First-principles data

| Formula | System | Method | Remark | Result |
|---|---|---|---|---|
| subsurface fluorine occupying an interstitial position in Si-terminated tetragonal WSi$_{2}$(112) | 1.2 fluorine atoms per nm², in the most stable of the sites lying 2.15 to 4.3 Å under the surface | RPBE on rescaled rev-vdW-DF2 geometries | the same calculation in rev-vdW-DF2 missed its lab check on pure metals; metastable, as a structure with a displaced host atom lies lower | energy of absorption per F atom from HF gas, releasing ½ H$_{2}$ gas (negative for exothermic uptake) 4.94 eV; energy relative to the F adatom 6.59 eV |
| B absorbed interstitially just beneath the NiSi(111) surface with Ni/Si termination | axes b < a < c, 1.3 B atoms/nm², most stable site 2.15 to 4.3 Å deep | RPBE on rescaled rev-vdW-DF2 geometries | the same calculation in rev-vdW-DF2 missed its lab check on pure metals | formation energy of absorbed B from gas-phase BH$_{3}$ with 3/2 H$_{2}$(g) as by-product (negative means exothermic) 0.78 eV; energy relative to the B adatom 1.58 eV |
| interstitial O in the Ru(0001) subsurface | 1.7 O nm⁻², minimum-energy subsurface site no deeper than 2.15 Å | r²SCAN+rVV10 on rescaled rev-vdW-DF2 geometries | the same calculation in rev-vdW-DF2 missed its lab check on pure metals | O incorporation energy referenced to gaseous H$_{2}$O minus H$_{2}$ (negative means exothermic) 2.94 eV; energy relative to the O adatom 3.62 eV |
| interstitial C in the subsurface of Si-terminated CoSi$_{2}$(111) | 2.0 carbon atoms per nm², in the most stable of the sites lying 2.58 to 5.16 Å under the surface | rev-vdW-DF2 | this method missed its lab check on pure metals; the thin clean slab is slightly more stable with its upper planes slid; a whole plane shifted sideways, so it may depend on the slab's size; metastable, as a structure with a displaced host atom lies lower | absorption energy (μ_C = E(CH$_{4}$) − 2 E(H$_{2}$), gas-phase references, exothermic negative) 3.74 eV; energy relative to the C adatom 0.50 eV |